compound; symmetry; system; method; result; expt.
Ti4Si2Te; Cmce; -; DFT-r2SCAN; "area-weighted mean surface energy from the Wulff construction 0.69 J/m2; relative area of the most exposed facet family in the Wulff construction 74 %; flatness of the equilibrium crystal shape 4.98; elongation of the Wulff shape 1; sphericity of the equilibrium crystal shape 0.61; formation energy E_f of 5 nm NPs -0.652 eV/atom"; -
Nb12InPbSi4C6; P-6; -; r²SCAN, Reuss's bound at 300 K; bulk modulus in the Reuss approximation at room temperature from the r2SCAN meta-GGA 184.1 GPa; -
monoclinic Ag5ZnBeAl5Te12; C2, #5; -; HSEsol; E_form -0.5 eV/atom; -
hexagonal AlO(OH); P63mc, #186; scheme: MBD-FI, parts: layers; HSE06+TS (on r²SCAN+rVV10's structures); exfoliation energy per unit area (HSE06+TS-vdW) 158.2 meV/Å²; -
rhombohedral Zr3SiS4; R-3m, #166; -; DFT-r2SCAN; total magnetic moment per atom 0.0 μB/atom; -
orthorhombic Ba6Ti3Te2O18; Imm2, #44; -; DFT-r2SCAN; E_form -2.8 eV/atom; -
hexagonal ScAlO3; P63/mmc, #194; -; DFT-HSE06; total magnetic moment per atom 0.0 μB/atom; -
tetragonal ZnSnP2; P-4m2, #115; -; DFT-HSE06; calculated VBM–CBM gap 1.3 eV; ZnSnP2 (chalcopyrite, I-42d): band gap = 1.6 eV (direct, approximate value)